Simulation summary

## K2OsONI5 in Pnma
r2SCAN+rVV10 results
mass density: 4.74 g/cm^3
formation energy ΔE_cp relative to the most competing phases: 69 meV/atom
E_coh: 3.32 eV per atom

## hexagonal Sn2MoS2 in P-6m2
r2SCAN+rVV10 results
mass density: 6.08 g/cm^3
formation energy ΔE_cp relative to the most competing phases: 62 meV/atom
E_coh: 4.35 eV per atom
density of states at the Fermi energy: 0.23 per eV per atom

## monoclinic La2Os2I in C2/m
r2SCAN+rVV10 results
mass density: 9.08 g/cm^3
formation energy ΔE_cp relative to the most competing phases: -52 meV/atom
E_coh: 6.10 eV per atom
density of states at the Fermi energy: 0.56 per eV per atom

## monoclinic Y2Sc3Pt2 in C2/c
DFT (r2SCAN) results
mass density: 7.01 g/cm^3
formation energy ΔE_cp relative to the most competing phases: 55 meV/atom
E_coh: 5.38 eV per atom
density of states at the Fermi energy: 1.17 per eV per atom

## fluorite-type NbH2 in Fm-3m
DFT (r2SCAN) results
mass density: 6.71 g/cm^3
formation energy ΔE_cp relative to the most competing phases: -132 meV/atom
E_coh: 3.97 eV per atom
density of states at the Fermi energy: 0.31 per eV per atom
measured: cohesive energy = 4.13 eV per atom

## orthorhombic CaSi2H4I2 in Fmm2
rev-vdW-DF2 results
mass density: 3.09 g/cm^3
formation energy ΔE_cp relative to the most competing phases: 82 meV/atom

## BaCdSnAs in P4/nmm
DFT (r2SCAN) results
mass density: 6.12 g/cm^3
formation energy ΔE_cp relative to the most competing phases: 104 meV/atom
E_coh: 2.97 eV per atom
density of states at the Fermi energy: 0.28 per eV per atom

## orthorhombic MgTaO(PO4)F2 in Cmce
DFT (r2SCAN) results
mass density: 4.68 g/cm^3
formation energy ΔE_cp relative to the most competing phases: 106 meV/atom
E_coh: 5.91 eV per atom

## rhombohedral Li4OsH6 in R-3c
DFT (r2SCAN) results
mass density: 3.75 g/cm^3
formation energy ΔE_cp relative to the most competing phases: -61 meV/atom
E_coh: 3.05 eV per atom

## hexagonal Mg2IrSi in P63/mmc
DFT (r2SCAN) results
mass density: 6.72 g/cm^3
formation energy ΔE_cp relative to the most competing phases: -74 meV/atom
E_coh: 4.45 eV per atom
density of states at the Fermi energy: 0.18 per eV per atom

## orthorhombic BiSI in Pmmn
r2SCAN+D4 results
mass density: 5.64 g/cm^3
formation energy ΔE_cp relative to the most competing phases: 37 meV/atom
measured: BiSI (paraelectric phase I, Pnma): density = 6.75 g/cm³ (X-ray density)

## orthorhombic PNS2 in C2221
r2SCAN+rVV10 results
mass density: 2.40 g/cm^3
E_coh: 3.80 eV per atom

## cubic Er2Pd6B in Fm-3m
DFT (r2SCAN) results
mass density: 11.43 g/cm^3
formation energy ΔE_cp relative to the most competing phases: 6 meV/atom
density of states at the Fermi energy: 1.04 per eV per atom

## trigonal Ge3Si in P3m1
r2SCAN+rVV10 results
mass density: 4.68 g/cm^3
E_coh: 4.22 eV per atom

## monoclinic GeHSeF in P21
DFT (r2SCAN) results
mass density: 3.80 g/cm^3
formation energy ΔE_cp relative to the most competing phases: 51 meV/atom
E_coh: 3.30 eV per atom

## triclinic HBO2 in P1
DFT (r2SCAN) results
mass density: 2.48 g/cm^3
formation energy ΔE_cp relative to the most competing phases: 34 meV/atom
E_coh: 5.53 eV per atom
measured: HBO2 (phase not stated): density = 2.486 g/cm³